## AgSbS$_2$ (P2/c, #13), (0 0 1)-oriented surface, 10.8 Å slab
mTASK results
EA: 3.16 eV